Simulation summary

Within r2SCAN, PbSnCuSe₃ (space group P2₁/m, monoclinic) is found to have an average Pb-site bond length (10 nearest neighbors) of 3.342 Å.